Calculated properties

We ran PBE+D3(BJ) on a free-standing 2D crystal of SnGeSb4Te8 (Cm) (1-layer-thick film) (remark: doubtful) and found that its E_vac − E_CBM is 4.69 eV.